Formula; Symmetry; Functional; Density [g/cm³]; Energy above competing phases [meV/atom]; Cohesive energy [eV/atom]
InBiS₃; Pnma, No. 62; r2SCAN+rVV10; 6.16; 31; 3.48
Mg5Nb4O15; P-3; DFT (r2SCAN); 4.69; 33; 6.17
HgCuI₃; C222₁, No. 20; r2SCAN+rVV10; 6.23; 7; 2.12
Ca₂Cs₇H₁₁; C2/m, No. 12; r2SCAN+rVV10; 3.26; 32; 2.17